Simulation summary

Compound	Space group	System	Functional	Remark	Surface energy σ [J m-2]
Ti4Co	I4/m	(100) surface, 14.0 Å film	MACE-MPA-0 (machine-learned potential)	-	2.09
TiTa2W2Mo4	C2/m	(100) surface, 12.8 Å film	r2SCAN	-	3.31
Mn2ZnC	R-3m	(11-20) surface plane, 7.0 Å thin film	HSE06	doubtful: it includes the strain energy of another functional's geometry	1.90
NiSbO2	C2221	(001) surface plane, 9.8 Å thin film	r2SCAN	doubtful: it includes the strain energy of another functional's geometry	0.80
Ag2TlAsS4	I222	(010) surface plane, 10.2 Å thin film	PBEsol	-	0.18
ordered CdS0.75Te0.25	R3m	(11-20) surface plane, 4.2 Å thin film	BLYP+D3	doubtful: it includes the strain energy of another functional's geometry	0.52
Sr2PdCuAs2	P-6m2	(11-20) surface plane, 4.2 Å thin film	PBEsol	-	1.00
CoPt5	Cmmm	(100) surface plane, 7.7 Å thin film	HSE03	doubtful: it includes the strain energy of another functional's geometry	2.11
TlSbF6	C2/m	(100) surface plane, 11.4 Å thin film	HSE12s	doubtful: it includes the strain energy of another functional's geometry	0.04
Pd2Au2Al	I4/mmm	(101) surface, 8.6 Å film	SevenNet-0 (machine-learned potential)	-	1.34
Y6GaTe5	C2/m	(010) surface plane, 19.2 Å thin film	HSE06	doubtful: it includes the strain energy of another functional's geometry	0.66
NbNi2Al	P63/mmc	(10-10) surface plane, 10.4 Å thin film	HSE06	doubtful: it includes the strain energy of another functional's geometry	3.01